Simulation summary

Formula & Symmetry & Case & Functional & γ_surf [J/m2] \\
\hline
Zr3Nb2Ga3 & P63/mcm & (11-22) surface & DFT (r2SCAN) & 2.08 \\
Ba3Zn3(TeO6)(PO4)2 & P321 & (10-10)-oriented surface & r²SCAN+rVV10 & 0.80 \\
ThNi5 & P6/mmm & (11-22)-oriented surface & DFT (r2SCAN) & 2.26 \\
MgCd3S4 & Pmn21 & (210) surface & r²SCAN+rVV10 & 0.58 \\